Computed values

* Pca2₁ Hf₀.₅Zr₀.₅O₂ with 6.25% Gd on cation sites, compensated by vacancies on 1.56% of O sites, (111) growth plane, 0% biaxial strain, disorder represented by a single quasi-random Hf₁₅Zr₁₅Gd₂O₆₃ supercell: r2SCAN meta-GGA (remark: not checked against measurements) cell parameter a 5.278 Å, b-axis lattice constant 5.074 Å, c lattice parameter 5.116 Å
* germanium (Ge) [Fd-3m], Cr interstitial at the (111) intrinsic stacking fault, charge state +1: r2SCAN (VASP) (remark: not checked against measurements) segregation energy for the most stable site in the planar fault, with negative values meaning binding -0.086 eV
* hydroxylated ZrO₂(-111) in the monoclinic phase, with 4.5 bridging OH/nm², reaction O-H* + MoO2Cl2 → O-MoO2Cl* + HCl at a full inhibitor layer of butanal (bound by butanal + H* → C4H9O*; 3.0 per nm²), less one molecule per cell,, at a gas pressure of 10 Pa, in a 1.33 nm² simulation cell: transition-state theory on rev-vdW-DF2//r2SCAN+rVV10 (remark: not checked against measurements; from a constrained structure, not a true saddle; the products lie above the transition state; with estimated vibrations) Arrhenius activation energy at 400 °C, relative to the adsorbed state 0.86 eV, log10 of the surface reaction rate constant relative to the adsorbed state, k in s⁻¹, T = 400 °C 6.8, log10 of the probability of reaction per gas-surface collision at 400 °C 0.0
* gaseous Mo((CH3)3CN)2(N(CH3)2)2: PBE0-D3(BJ) d_min(Mo-N), centre to ligand 1.740 Å, longest Mo-N bond length from the central atom to a ligand 1.96 Å, IAO charge on the central Mo 1.40 e, net Bader charge on the Mo center 2.31 e
* In-Ga-Zn oxide (amorphous, 3:1:1 metal atomic ratio), O atom (bonded to 2 In and 1 Ga; 3.37 Å from the defect) at an O vacancy (charge +2; the missing O was bonded to 4 In; nearest metals In at 2.4 Å, Ga at 2.4 Å, In at 2.6 Å, In at 2.7 Å and In at 2.7 Å): r2SCAN meta-GGA (remark: such values missed their lab check; a learned potential made the glass; the structure isn't a minimum in HSE06) ¹⁷O quadrupole coupling constant (C_Q) 3.15 MHz, quadrupole asymmetry parameter η 0.81
* CH₃C(CH₂)(CH₃)N adsorbate on Mo₅Si₃(110), Si-terminated: rev-vdW-DF2 (remark: this method missed its lab check) energy of formation from CH₄(g), NH₃(g) and H₂(g) 2.02 eV
* intermetallic PtAl [P2₁3], freestanding 0.56-nm-thick (111)-oriented thin film, Pt-terminated upper face with the next Al layer 0.87 Å below the cut, dissimilar lower face, 8 atomic layers: PBEsol on rescaled r2SCAN geometries (remark: this method missed its lab check on elements' work functions) (Φ_top + Φ_bottom)/2 4.78 eV
* cyclo[C(CH₃)CH₂CH₂CH₂CH₂]* → cyclo[C(CH₃)CH₂CH₂CH₂CH]* + H* on Al/Sc-terminated Al₃Sc(111): optB88-vdW//rev-vdW-DF2 (remark: not checked against measurements) ΔE_rxn (species adsorbed separately) -0.17 eV
* bare Ru(0001) surface, reaction Hf(NMe2)4 → Hf(NMe2)3* + NMe2* (Hf(NMe2)4 = tetrakis(dimethylamido)hafnium) at a full inhibitor layer of pyridine (bound by pyridine → pyridine*; 2.5 per nm²), at a gas pressure of 10 Pa, in a 1.57 nm² simulation cell: transition-state theory on optB88-vdW//r2SCAN+rVV10 (remark: not checked against measurements; from a constrained structure, not a true saddle; with estimated vibrations) log10 of the surface reaction rate constant relative to the adsorbed state, k in s⁻¹, T = 250 °C -14.6
* gas-phase ion-pair formation e⁻ + Me-amd → CH3NCCH3⁻ + NMe⁺ (rearranged) + e⁻, parent molecule: the neutral radical of the N,N'-dimethylacetamidinato ligand: PBE0-D3(BJ)//ωB97X-D3(BJ) (remark: not checked against measurements) reaction threshold energy from thermochemistry at 0 K 10.65 eV
* gaseous Si3H8, name: trisilane: ωB97M-V//ωB97X-D3(BJ) IP_vert 9.98 eV, AIE 9.12 eV
* β-trisilicon tetranitride, (Hᵢ + Hᵢ) complex, charge 0, atom: Si with 4 N at 1.73 to 1.74 Å, 3.7 Å from the defect: HSE06 ΔSCF on r2SCAN geometries (remark: such values missed their lab check; the frozen core may make Si's shifts 10 to 20% too large) Si 2p XPS chemical shift relative to the defect-free host 0.02 eV
* single Ta atom on freestanding pristine monolayer 1H-MoSe₂: RPBE on r2SCAN+rVV10 geometries (remark: not checked against measurements; the top is a crossing of two electronic states; a trap on the path costs more to leave; the highest hop lies on one face, not in the crossing) ΔE‡ for passage through the sheet, relative to the landing site 0.36 eV
* gas-phase protolysis Al(CH3CH(CH3)O)(CH3)2 + HCOOH → Al(CH3CH(CH3)O)(HCOO)(CH3) + CH4: ωB97X-D3(BJ) activation entropy at 298 K and 1 bar relative to the separated reactants on the singlet surface -202.7 J/(mol K), ZPE correction to the singlet barrier height measured from the isolated reactants -2.0 kJ/mol
* amorphous indium-gallium oxide (1:1 In:Ga), H atom (neighbours In at 1.77 Å (which has 4 O), In at 1.91 Å (5 O); nearest O at 2.34 and 2.67 Å) at an O vacancy holding one H (charge 0; as H on metal; the missing O was bonded to 3 In and 1 Ga; nearest metals In at 1.6 Å, Ga at 2.2 Å, In at 2.3 Å, In at 3.3 Å and Ga at 3.6 Å): HSE06 on r2SCAN geometries (remark: a learned potential made the glass; this form is never the stable one in HSE06) s-like net spin within the atom's PAW radius 0.003 electrons
* orthorhombic nickel monosilicide [Pnma]: RPBE//rev-vdW-DF2 formation energy -0.47 eV atom⁻¹; vs measured: formation enthalpy -20.6 kcal/mol (298 K)
* BO adsorbed on Al/Ni-terminated NiAl(110): RPBE//rev-vdW-DF2 (remark: the same calculation in rev-vdW-DF2 missed its lab check) energy of formation from BH₃(g), H₂O(g) and H₂(g) -1.30 eV
* In-Ga-Zn oxide (amorphous, 1:3:2 metal atomic ratio), O atom (neighbours Ga at 1.90 Å (which has 5 O), Ga at 1.94 Å (4 O), Zn at 2.18 Å (4 O), In at 2.25 Å (5 O); 1.91 Å from the defect) at an O vacancy (charge +2; the missing O was bonded to 3 Ga; nearest metals Ga at 1.9 Å, Ga at 1.9 Å, Ga at 2.4 Å, Zn at 2.7 Å and Zn at 3.1 Å): LAK on r2SCAN geometries (remark: such values missed their lab check; a learned potential made the glass) ¹⁷O quadrupole coupling constant (C_Q) 2.53 MHz, quadrupole asymmetry parameter η 0.58
* GaMe3 adsorbed on amorphous SiO2 with 4.1 OH per nm², molecular adsorption, coverage 0.69 nm⁻²: RPBE-D3//r2SCAN+rVV10 (remark: the same calculation in r2SCAN+rVV10 missed its lab check; one small patch, and a learned potential made the glass; the surface is metastable, as it has a lower form) adsorption energy E_ads (negative = exothermic) -0.53 eV
* cubic gallium monoarsenide, O(As), charge 0, spin 1/2, about C3v symmetry, nucleus: As with 4 Ga at 2.45 to 2.48 Å, 8.33 Å from the atom with the most spin, mean of 6 alike: PBEsol on HSE06 geometries (remark: this charge is never the stable one) arsenic-75 quadrupolar coupling constant C_Q 12.3 MHz, spin density integrated over the atom's Voronoi cell 0.004 electrons
* titanium(IV) carbide (TiC) [Fm-3m], hydrogen atoms randomly occupying carbon lattice sites, 12% of C sites, equivalent to 5.8 per 100 total lattice sites, no thermal vibrations, isotropic average: r2SCAN + Kubo-Greenwood on PBEsol geometries (remark: not checked against measurements) residual resistivity ρ_0 199 μΩ cm, ratio of residual resistivity ρ_0 to defect content 34 μΩ cm per % of sites
* a-InGaZnO₄ at a low density of 5.53 g/cm³, O atom (bonded to 1 Ga and 2 Zn; 3.59 Å from the defect) at an O vacancy holding one H (charge -1; as H on metal; the missing O was bonded to 2 In and 1 Zn; nearest metals In at 2.0 Å, In at 2.1 Å, Zn at 2.7 Å, Zn at 3.5 Å and In at 3.6 Å): LAK on r2SCAN geometries (remark: such values missed their lab check; a learned potential made the glass; it may ionize in a larger cell; metals trap two of the electrons, and in HSE06 such forms are almost never as stable as charge +1) ¹⁷O quadrupole coupling constant (C_Q) 4.89 MHz
* oxygen vacancy near the a-Al₂O₃/a-InGa₃Zn₂O₈ interface, 1.1 Å into the amorphous InGa3Zn2O8 from interface 1, total charge +2, reaction: H in the O vacancy + H on a nearby anion → the vacancy + H2: HISS + transition-state theory with a kT/h prefactor (remark: one path at one site in one model; not checked against measurements) zero-point-corrected log10 of the reverse reaction rate in s⁻¹ at 125 °C 4.4, zero-point-corrected log10 of the reverse reaction rate in s⁻¹ at 400 °C 8.1
* non-crystalline Al₂O₃ with 7.2 surface OH groups per square nanometer, tetrakis(dimethylamido)molybdenum adsorbed, at a gas pressure of 10 Pa, in a 1.11 nm² simulation cell: transition-state theory on r2SCAN+rVV10 (remark: not checked against measurements; a lower, reacted state exists; a structure isn't fully relaxed; one patch of a glass that a learned potential made; the slab has a lower form) log10(equilibrium coverage) of the molecularly adsorbed species at 250 °C, as a fraction of sites and with reactions neglected -5.0